Computed values

In2Al3P3As2 (space group Imm2), (100) surface, 8.1 Å film
functional: LDA
ionization energy: 5.45 eV

ZrTa4Nb3N8 (space group #156), S(N) (site 6 of 8), x_S = 12.5%
functional: TPSS
density of states within about 0.4 eV of the Fermi level: 0.349 states/eV per atom

NbFeB4 (space group #191), Ru(Fe), sublattice concentration 1/4
functional: MACE-MPA-0 (machine-learned potential)
remark: doubtful: it relaxed to a cell whose proportions differ from the given one's by over 8%
substitution energy: 0.43 eV

In3Al4P6As (space group Cm), neutral P vacancy (site 1 of 6), 42-atom cell, from the pure elements
functional: HSE06
remark: doubtful: it includes the strain energy of another functional's geometry
formation energy: 3.85 eV

Cs5CuSb2 (space group #166), v(Sb) (q = 0), 32-atom host supercell, chemical potentials taken from the elemental phases
functional: PBEsol
remark: doubtful
formation energy: 3.29 eV

CoPdP (space group #129), (100)-oriented surface, 8.9 Å thick film
functional: optB88-vdW
work function: 4.87 eV

TlGaO2 (space group #12), Zn(Ga), sublattice concentration 1/6
functional: HSE06
calculated widest gap near the Fermi level: 1.937 eV
calculated gap between filled and empty levels: 0.000 eV

Mg3Sc4Al (space group #123)
functional: PBEsol
bulk modulus: 58 GPa

Y6RuRh5 (space group Cmmm)
functional: PBEsol
calculated band gap: 0.00 eV

Ba6CaMg (space group I4/mmm), (100) surface, 9.5 Å film
functional: r2SCAN
work function: 2.37 eV

Sr3In2As4 (space group C2/m), (010) surface, 8.7 Å film
functional: rev-vdW-DF2
remark: doubtful: it includes the strain energy of another functional's geometry
surface energy: 0.78 J/m2

Sr2ZnPAs (space group #36), (100)-oriented surface, 4.2 Å thick film
functional: GAM
ionization energy: 2.86 eV

Ta2Nb5Pd (space group #139)
functional: r2SCAN
lattice constant a: 6.549 Å
lattice constant c: 6.526 Å
density: 11.07 g/cm³
mean distance to the nearest neighbour: 2.833 Å
mean distance from Ta to its 8 nearest neighbours: 2.833 Å

CaOBr (space group #12)
functional: HSE06+D3
volume: 22.0 Å³/atom

CdHgZn3Te5 (space group #8)
functional: PET-OMAD-S (machine-learned potential)
lowest optical phonon at the zone centre (negative if imaginary): 25.40 cm⁻¹

PtPdIn (space group #12), (010)-oriented surface, 4.1 Å thick film
functional: r2SCAN
surface energy: 1.45 J/m2